DFT results

When an In atom (bonded to 6 O; 2.97 Å from the defect) at interstitial H (charge +1; as a hydroxyl; nearest metals Zn at 2.4 Å, Ga at 2.5 Å, Ga at 2.6 Å, In at 2.8 Å and In at 3.0 Å) in low-density amorphous structure of InGaZnO₄ at 4.75 grams per cubic centimetre is calculated with r2SCAN (remark: such values missed their lab check, which had only other elements; a learned potential made the glass; includes a lasting rearrangement of the glass; the sign means little, as η is near 1), the ¹¹⁵In quadrupolar coupling constant C_Q is 242 MHz and the asymmetry parameter of the nuclear quadrupole interaction is 0.96.